Tl$_4$GeS$_4$ [Cc] was studied in DD-r2SCANH with spin-orbit coupling, where its excess of the smallest direct bandgap over the fundamental bandgap at the DD-r2SCANH level equals 0.18 eV.